Simulation summary

Q: What does GGA-PBE give for Nb6PtAu (Pm-3)?
A: The atomic volume is 17.6 A^3/atom.